crystal; symmetry; system; functional; remark; result
orthorhombic Ag2 Cu1 Sn1; Pmm2; [001]–[100] shear strain: +3%; PET-OMAD-S (machine-learned potential); -; "strain energy per atom 1.709 meV per atom; shear stress τ 1.051 GPa"
trigonal N2 S1 Zr2; P-3m1; ε_biax = -1.2% in the (11-20) plane; PET-OMat-S+D3(BJ) (machine-learned potential); -; "strain energy per atom 3.524 meV per atom; avg. in-plane stress (+ = tension) -3.344 GPa"
triclinic As1 Bi1 F12 Li2; P-1; uniaxial strain ∥ [001]: +1%, transverse dimensions constant; SevenNet-l3i5 (machine-learned potential); -; "strain energy per atom 0.120 meV per atom; tension-positive uniaxial stress 0.274 GPa"
ZnIn2Te4; I-4; -1.6% biaxial strain in the (001) plane; PET-MAD-S 1.6 (machine-learned potential); -; "strain energy per atom 2.447 meV per atom; avg. in-plane stress (+ = tension) -0.736 GPa"
monoclinic Hf5 N8 Nb3; P2/m; uniaxial strain ∥ [100]: -1.5%, transverse dimensions constant; PET-OMAD-S (machine-learned potential); -; "strain energy per atom 3.397 meV per atom; tension-positive uniaxial stress -6.586 GPa"
Zn4Te3S; Cm; +3% uniaxial strain along [010], other dimensions held; CHGNet 0.3.0 (machine-learned potential); -; "strain energy per atom 4.415 meV per atom; tension-positive uniaxial stress 1.648 GPa"
rhombohedral Hg2 S6 Se1 Zn5; R3m; ε_biax = -2.25% in the (0001) plane; PBE; -; "strain energy per atom 8.391 meV per atom; avg. in-plane stress (+ = tension) -2.624 GPa"
tetragonal Ba2 O6 Sn1 Ti1; P4/mmm; +1% [100] uniaxial strain; PET-OMAD-S+D3(BJ) (machine-learned potential); -; "strain energy per atom 1.085 meV per atom; tension-positive uniaxial stress 2.635 GPa"
orthorhombic ordered NbAs0.5P0.5; Imm2; -1% [100] uniaxial strain; PBE; -; "strain energy per atom 1.140 meV per atom; tension-positive uniaxial stress -2.240 GPa"
monoclinic Bi1 Cr1 Mo1 Sb3; Pm; +1.2% [100] uniaxial strain; MACE-MPA-0 (machine-learned potential); -; "strain energy per atom 0.822 meV per atom; tension-positive uniaxial stress 0.926 GPa"
monoclinic Ni3 Ru1 Si4; Pm; ε_biax = +1% in the (001) plane, all other strains zero; GFN1-xTB (tight binding); -; "strain energy per atom 2.391 meV per atom; avg. in-plane stress (+ = tension) 2.300 GPa"
trigonal La1 S3 Y1; P3m1; uniaxial strain ∥ [0001]: +3.6%, transverse dimensions constant; PBE; -; "strain energy per atom 6.158 meV per atom; tension-positive uniaxial stress 2.189 GPa"
monoclinic Co5 Pd3; C2/m; uniaxial strain ∥ [010]: -4.5%, transverse dimensions constant; PBEsol; doubtful; strain energy per atom 34.93 meV per atom
ferroelectric LiTaO3; -; ε_biax = -1.2% in the (11-20) plane; PET-OMAD-S+D3(BJ) (machine-learned potential); -; "strain energy per atom 2.841 meV per atom; avg. in-plane stress (+ = tension) -3.760 GPa"
orthorhombic Ba2 O9 Sr1 Ti3; Cmmm; ε_biax = +3% in the (001) plane, all other strains zero; PBEsol; -; "strain energy per atom 26.84 meV per atom; avg. in-plane stress (+ = tension) 10.89 GPa"
monoclinic ordered Sn0.25Si0.75O2; C2/m; ε_biax = -2% in the (010) plane; PET-OMat-S (machine-learned potential); -; "strain energy per atom 9.619 meV per atom; avg. in-plane stress (+ = tension) -8.934 GPa"